Q: What does B3LYP-D4/C-PCM with no outer waters give for the uncharged aqueous species [Co(C7H4O3)(H2O)4] (octahedral, quartet, ligand bound by 1 carboxyl O and 1 phenolic O; ligand, in any protonation state: salicylate)?
A: The highest harmonic frequency is 3834 1/cm.

Task: estimate the r²SCAN result for an O atom (bonded to 3 In and 1 Zn; 3.16 Å from the defect) at an O vacancy holding two H (charge 0; as two H on metals; the missing O was bonded to 2 In and 1 Zn; nearest metals Zn at 2.0 Å, In at 2.2 Å, In at 2.5 Å, Zn at 2.7 Å and In at 3.5 Å) in amorphous ternary oxide containing indium and zinc in a mole ratio of 5 to 1 (remark: such values missed their lab check; a learned potential made the glass; includes a lasting rearrangement of the glass).
Answer: ¹⁷O C_Q 3.41 MHz and EFG asymmetry parameter η 0.20

Q: What does r2SCAN ΔSCF on r2SCAN+rVV10 geometries give for a C atom (bonded to H and 2 C, and to 2 W of the surface) of intact adsorbed Mo(C6H6)2 on bare W(110) slab (coverage 0.88 per nm²) (remark: not checked against measurements; partly dissociated, with a bond stretched by over 18%)?
A: The core-level C 1s binding-energy shift (relative to C bonded to H, 2 C and Mo in gaseous Mo(C6H6)2, after adding the adsorbate-free surface's work function) is -0.59 eV, the initial-state part of the C 1s shift (relative to C bonded to H, 2 C and Mo in gaseous Mo(C6H6)2, after adding the adsorbate-free surface's work function) is 1.87 eV and the final-state (screening) part of the C 1s shift (relative to C bonded to H, 2 C and Mo in gaseous Mo(C6H6)2, after adding the adsorbate-free surface's work function) is -2.46 eV.

Task: estimate the r2SCAN+rVV10//rev-vdW-DF2 result for ethylcyclopentadienyl adsorbates on iridium (100) (1.86 nm² cell) (remark: not checked against measurements; a forced packing, past saturation).
Answer: mean formation energy per adsorbate at 3.2 per nm², against CH4(g) and H2(g) 5.34 eV and mean formation energy per adsorbate at 3.8 per nm², against CH4(g) and H2(g) 5.87 eV

Task: estimate the transition-state theory on ωB97M-V//r2SCAN+rVV10 result for the reaction PH3(g) + Cl* → PH2* + HCl(g) (exchange with a surface group; the molecule's H atom bonds to the surface group's Cl atom, and the rest of the molecule stays on the surface) at a surface Ga atom on otherwise clean GaSb(110) (a neighbouring Sb bears H, 1.58 nm² cell) (remark: not checked against measurements; the products lie above the transition state; the saddle may be that of another motion).
Answer: log rate (base 10, s⁻¹ per free site) with the gas at 1 Torr as the initial state, at 400 °C 1.3, log rate (base 10, s⁻¹ per free site) with the gas at 1 Torr as the initial state, at 550 °C 1.7, log rate (base 10, s⁻¹ per free site) with the gas at 1 Torr as the initial state, at 700 °C 2.0, log10 of the rate constant in s⁻¹ from the adsorbed state at 400 °C 4.9, log10 of the rate constant in s⁻¹ from the adsorbed state at 550 °C 6.5 and log10 of the rate constant in s⁻¹ from the adsorbed state at 700 °C 7.5

Task: estimate the transition-state theory on r2SCAN+rVV10 result for the reaction Al(CH3)3(g) → Al(CH3)2* + CH3* (dissociative adsorption) at the two atoms of one dimer (bare As and bare As) on InAs(001)-β2(2×4), clean (the dimer is a top one, 2.96 nm² cell) (remark: this method missed its lab check on barriers).
Answer: log rate (base 10, s⁻¹ per free site) with the gas at 1 Torr as the initial state, at 400 °C -3.4, log rate (base 10, s⁻¹ per free site) with the gas at 1 Torr as the initial state, at 550 °C -2.7, log rate (base 10, s⁻¹ per free site) with the gas at 1 Torr as the initial state, at 700 °C -2.2, log10 of the rate constant in s⁻¹ from the adsorbed state at 400 °C 2.3, log10 of the rate constant in s⁻¹ from the adsorbed state at 550 °C 4.3 and log10 of the rate constant in s⁻¹ from the adsorbed state at 700 °C 5.6

Task: estimate the HSE06//r2SCAN+rVV10 result for Si0.5Ge0.5(100)-(2×1) with one H per dimer atom, after adsorption of 4.9 HCl per nm² (1.23 nm² cell) (remark: a rebuilt layer, which a real surface needn't reach; one random arrangement of the alloy; r2SCAN+rVV10 missed its lab check on level shifts).
Answer: highest occupied state of the slab's upper half relative to the vacuum level -5.83 eV and lowest unoccupied state in the upper half of the slab, referenced to the vacuum level -3.84 eV

Task: estimate the optB88-vdW//rev-vdW-DF2 result for the reaction MoCp2* + H* → Mo(Cp)* + CpH* on Si-terminated hexagonal MoSi2(10-11) (remark: the same calculation in rev-vdW-DF2 missed its lab check; the surface itself rearranges; the path may rise further; only an estimate, as no saddle converged).
Answer: E_a relative to separately adsorbed reactants 1.41 eV

Task: estimate the r²SCAN result for the (Ga_{Al} + Ga_{Al}) complex in α-Al2O3 (charge 0).
Answer: O Bader charge (mean of 3 atoms, 1.5 Å from defect centre) -1.54 e, O Bader charge (mean of 6 atoms, 2.8 Å from defect centre) -1.58 e and Al Bader charge (mean of 5 atoms, 2.9 Å from defect centre) 2.52 e

Q: What does PBEsol give for the band of the Hf-Cl stretch of Cl bonded to Hf (one mode per cell) at the reacting site after the step N-H* + HfCl4 → N-HfCl3* + HCl on AlN(10-10) fully covered with Al–NH2 and N–H groups (one adsorbate per top-layer Al or N) (0.9 nm² cell) (remark: not checked against measurements; the product may have lower forms; less sure, as it couples to atoms that were held; rough, from few k-points)?
A: The per-cell infrared absorption intensity summed over x and y in the surface plane is 17 km/mol.

Task: estimate the rev-vdW-DF2 result for the band of the O-H stretch of OH bonded to Si (3 modes per cell) at the reacting site after the step O-H* + HfCl4 → O-HfCl3* + HCl on OH/Si(111) at 1 ML coverage (one OH atop each surface Si) (1.2 nm² cell) (remark: an idealized termination; the product may have lower forms).
Answer: average bond length for the stretching mode 0.975 Å

Task: estimate the detailed balance with unit sticking on RPBE//rev-vdW-DF2 result for Ni(dmap)2 adsorbed on Al-terminated NiAl(100) (dmap: 1-dimethylamino-2-propoxide) (remark: the same calculation in rev-vdW-DF2 missed its lab check on binding energies; a bond is so stretched that an adsorbate may be little more than its pieces).
Answer: lg(k_des/s⁻¹) at T = 200 °C -18.7, lg(k_des/s⁻¹) at T = 300 °C -12.2 and lg(k_des/s⁻¹) at T = 400 °C -7.7

Q: What does optB88-vdW//rev-vdW-DF2 give for the surface reaction SiH2Br2(ads) → SiHBr2(ads) + H(ads) on ScSi(010) with mixed Sc/Si termination (c < a < b) (remark: not checked against measurements; an adsorbate has partly split)?
A: The ΔE_rxn (species adsorbed separately) is 0.66 eV.

Q: What does HISS + one-dimensional multiphonon theory with HSE06 coupling give for the (Ta_{Hf} + H_{i}) complex in ordered Hf0.5Zr0.5O2 in No. 7 (net spin 1 μB at charge +1 and 0 μB at charge 0, in a metastable form at charge +1) (remark: one charge is never the lowest (negative U); a lower electronic state was found; one vibration describes it poorly; other routes probably dominate; such values missed their lab check badly, and real capture can be far faster)?
A: The direct multiphonon electron capture cross-section at 300 K, charge state +1 is 1.1e-16 cm².

Task: estimate the HSE06 result for a normal As-As bond close to the interface between Al2O3 and the As-terminated In0.5Ga0.5As(001) surface (1.2 Å into the In0.5Ga0.5As from interface 1, the upper As-terminated (001) face of In0.5Ga0.5As against Al2O3, total charge 0, reaction: among the atoms of As-As + NH3, a step that breaks As-Al, O-Al and N-H and forms As-H) (remark: one path at one site in one model; a more direct path may be much lower; not checked against measurements).
Answer: transition-state energy, E_TS, with the bare neutral site and NH3 in the gas phase as the energy zero 1.20 eV

Task: estimate the r2SCAN-D4//ωB97X-D3(BJ) result for the reactant complex of the gas-phase abstraction Co(acac)2 + NH2 → Co(CH3C(O)CHC(CH2)O)(acac) + NH3 (quintet; acac: acetylacetonate) (remark: not checked against measurements).
Answer: relative enthalpy at 298 K (vs. separated reactants) -102.3 kJ/mol

Q: What does PBEsol give for In diffusion along the coincidence interface of Ir(111) with O-terminated α-quartz SiO2(0001) (matched at 13:4 surface cells, rotated by 13.9°, SiO2 strained by -0.4% and -0.4%) (remark: the same calculation in r2SCAN missed its lab check; an idealized interface; metastable, as the host can rebuild around the defect)?
A: The excess energy of interstitial or interstitialcy In over the most favorable In state there is 0.34 eV.

Task: estimate the r2SCAN ΔSCF on r2SCAN+rVV10 geometries result for an N atom (in C11H25HfN3; bonded to 2 C and Hf) of reacted HfCp(NMe2)3 (turned into C11H25HfN3 (with H2 from the slab, on O)) on hydroxylated β-Ga2O3(010) (5.8 terminal OH/nm², 5.8 bridging OH/nm²) (coverage 0.73 per nm²) (remark: its lab check passed, but had no case like this; other products may be lower).
Answer: E_B(N 1s) (adsorbate-free surface E_vac = 0, calibrated to one experimental line) 403.06 eV

Task: estimate the r²SCAN result for the nitrogen-vacancy–oxygen complex near the interface of HfO2-capped GaN(0001) (1.5 Å into the GaN from interface 1, the Ga face, (0001), of GaN against HfO2) (remark: one site in one model; the defect moves or rebonds away from this site; includes a wider rearrangement of the stack; not checked against measurements).
Answer: binding energy E_b referenced to an isolated O atom, positive for a bound state, with the defect charge unchanged at +1 6.22 eV, O BE w.r.t. isolated atom (Fermi level at GaN VB maximum, positive = bound) 4.07 eV, binding energy with respect to free atomic oxygen for a mid-gap Fermi level in GaN (positive means favourable) 6.22 eV and energy cost of removing the bound O as a free atom with E_F at the conduction band edge of GaN 6.22 eV

Q: What does r²SCAN give for the (C_{Si} + K_{i}) complex in α-quartz SiO2 in No. 154 (in its lowest form at each charge) (remark: the supercell may bias an open shell's anisotropy; not checked against measurements)?
A: The strain derivative of the formation energy in charge state 0 under tensile biaxial strain in the (001) plane is -187 meV/%, the rate of change of the formation energy with uniaxial-stress tensile strain along [100], q = 0, lowest value over orientations is -96 meV/% and the strain sensitivity of the defect formation energy under [100] uniaxial tensile stress, signed maximum over orientations (q = 0) is -62 meV/%.

Task: estimate the HSE06 result for Hf_{Mg} in periclase (MgO) (charge 0, spin 1, about C2h symmetry, nucleus: Mg with 6 O at 2.07 to 2.11 Å, 3.05 Å from the atom with the most spin, mean of 2 alike) (remark: the sign means little, as η is near 1).
Answer: e²qQ/h for ²⁵Mg -2.36 MHz and EFG asymmetry parameter η 0.99

Task: estimate the PBEsol result for a (100) superlattice of anatase TiO2 and HfO2 (3 and 1 cation planes in turn, stress-free, space group P21/m, the ideal anatase cell's axes) (remark: the same calculation in r2SCAN+rVV10 missed its lab check).
Answer: wavenumber of the soft transverse optical phonon polarised along a 99 1/cm, soft TO mode frequency for E ∥ b 40 1/cm, soft-mode frequency (E ∥ c) 285 1/cm, relative contribution of the soft mode to the lattice dielectric constant along a 0.63, soft-mode share of the b-axis lattice permittivity 0.18 and soft-mode fraction of the ionic dielectric constant along c 0.50

Q: What does r²SCAN give for a Si DB (N_3 back-bonds) with added F, Si3N4 on polar GaN, near-interface (1.0 Å into the amorphous Si3N4 from interface 2, the N face, (000-1), of GaN against Si3N4) (remark: one site in one model; one charge is only metastable; the glass itself may hold the carrier; a lower structure may be missing; involves a charge at which the stack's own anions bond to each other; the carrier is trapped on other atoms nearby; the same calculation in HSE06 missed its lab check)?
A: The +2/+1 trap level above the GaN valence band edge is -0.49 eV.

Task: estimate the r2SCAN+rVV10 result for the reaction OH* + NH3 → NH2* + H2O (surface group's replacement) on hydroxylated wurtzite ZnO(0001), OH_br density = 5.6 nm⁻² (br = bridging) (1.08 nm² cell) (remark: the polar slab has an unscreened field).
Answer: zero-point vibrational energy (ZPVE) correction to the barrier height, measured from the adsorbed state -0.07 eV, ZPE contribution to the saddle-point energy relative to the separated reactants 0.05 eV and ZPE contribution to the adsorption energy of the precursor state before reaction 0.11 eV

Task: estimate the HSE06 result for Ta on Sn's site next to Zn on Sn's site in rutile SnO2 in P42/mnm (in its lowest form at each charge) (remark: the supercell may bias an open shell's anisotropy; not checked against measurements).
Answer: strain derivative of the formation energy in charge state 0 under tensile biaxial strain in the (001) plane -35 meV/% and slope of defect formation energy vs. axial tensile strain, uniaxial stress in the [100] direction, q = 0 -7 meV/%

Q: What does r2SCAN molecular dynamics give for the recoil ejection of HfCl2 from the surface of m-HfO2(-111) surface, modified from bare by replacing O with 2 Cl (5.3 nm⁻²) (kick along the outward normal to the group HfCl2 as a whole with ligands that it shared with its neighbours, which has 4 Hf-O and 2 Cl-Hf bonds to the surface and whose Hf lies 5.73 Å below the highest atom, 1.31 nm² cell at 0 K, one trajectory after a recoil of 19.99 eV, the departing fragment being the kicked atoms with any ligands that hung on them, less any that have broken away) (remark: may be off, as the trajectory didn't conserve energy well)?
A: The height of the departing fragment above its starting position at 14.58 fs is 0.56 Å, the height of the departing fragment above its starting position at 29.61 fs is 1.08 Å, the height of the departing fragment above its starting position at 45.84 fs is 1.58 Å, the height of the departing fragment above its starting position at 63.32 fs is 2.06 Å, the height of the departing fragment above its starting position at 81.05 fs is 2.50 Å and the height of the departing fragment above its starting position at 105.89 fs is 3.04 Å.

Task: estimate the HSE06 result for Ag_{i} in 4H-SiC (4H polytype, charge 0, spin 1/2, about Cs symmetry, nucleus: Si with 4 C at 1.85 to 1.91 Å and 1 Si at 2.44 Å, 2.44 Å from the atom with the most spin) (remark: this charge is never the stable one; the isotropic part lacks core polarization).
Answer: isotropic ²⁹Si hyperfine parameter A_iso -24.4 MHz and axial spin-dipolar term b of the ²⁹Si A-tensor (A∥ = a_iso + 2b) -0.65 MHz

Q: What does HSE06 give for an adatom of Ni on free-standing puckered monolayer GeS (remark: the defect holds the carrier little better than the perfect sheet does; an unsure charge correction; such values missed their lab check)?
A: The (1-/2-) CTL above the VBM is 2.57 eV, the (1-/2-) CTL below the CBM is -0.11 eV and the (-1/-2) transition level referenced to vacuum is -3.02 eV.

Q: What does r2SCAN with a full core hole give for an O atom (neighbours Ga at 1.84 Å (which has 4 O), Zn at 1.87 Å (3 O), Zn at 1.94 Å (4 O); 2.41 Å from the defect) at an O vacancy (charge +2; the missing O was bonded to 1 Ga and 3 Zn; nearest metals Zn at 2.1 Å, Zn at 2.2 Å, Zn at 2.3 Å, Ga at 2.4 Å and Zn at 3.5 Å) in amorphous ternary oxide containing gallium and zinc in a mole ratio of 1 to 5 (1 eV broadening, energy scale calibrated to ZnO's measured peak) (remark: not checked against measurements; a learned potential made the glass; includes a lasting rearrangement of the glass)?
A: The cross section at the 1st of 3 maxima in the O K-edge NEXAFS spectrum is 0.77 Mb, the σ_abs at O K-edge peak 2 of 3 is 1.07 Mb and the σ_peak (O K-edge XAS, peak 3 of 3) is 0.39 Mb.

Task: estimate the PBEsol result for interstitial Au diffusion in A-type La2O3 (path: the lowest for long-range travel within one plane, charge +1) (remark: a rival form or path lies close; not checked against measurements).
Answer: ΔP_min, lowest principal value of the transition-state elastic dipole tensor less the orientational average of the ground-state one (P > 0 for expansion) -5.9 eV, intermediate principal value of the saddle-point elastic dipole tensor relative to the orientation-averaged ground state (positive = expansive) -4.4 eV and maximum eigenvalue of the elastic dipole difference P_saddle − ⟨P_gs⟩, with ⟨ ⟩ the average over orientations (positive = expansive) -0.8 eV

Task: estimate the HISS result for Au-for-Si substitution near the SiO2/Si(001) interface (3.6 Å into the Si from interface 1) (remark: one site in one model).
Answer: thermodynamic transition level ε(+1/0) relative to the Si valence band maximum 0.16 eV and thermodynamic transition level ε(0/-1) relative to the Si valence band maximum 0.67 eV

Task: estimate the rev-vdW-DF2 result for Co(tmeda)Cl2 adsorbed on Co/Si-terminated CoSi(100) precovered with 5.1 CH3 per nm² (1.56 nm² cell, tmeda: tetramethylethylenediamine).
Answer: closest Co(ads)–Si(surf) contact 2.17 Å, shortest cobalt-cobalt bond from adsorbate to surface 2.67 Å, closest Cl(ads)–Co(surf) contact 2.24 Å, adsorbate Co–N bond length 2.20 Å, max. C-N bond length (adsorbate) 1.49 Å and C–C bond length in the adsorbate 1.52 Å